Formula & Symmetry & Method & Result \\
\hline
Ca6Sb2PS & P2_1/c & r²SCAN+rVV10 & minimum Ca–P interatomic distance 2.74 Å; minimum Ca–S interatomic distance 2.76 Å; minimum Ca–Sb interatomic distance 3.13 Å \\
Ni8Ge2As & C2/m & r²SCAN & minimum Ni–As interatomic distance 2.32 Å; minimum Ni–Ge interatomic distance 2.32 Å \\